DFT results

PET-OMAD-S (machine-learned potential) predicts that Se_S in LiCNS in Pnma, #62 (1-in-16 replacement) has a substitutional energy of 0.6 eV. r2SCAN+SOC gives Cd_Au in BaMgAu2Ga in I-4m2, #119 (1-in-10 replacement) (remark: doubtful: it includes the strain energy of another functional's geometry) a substitutional energy of 1.0 eV.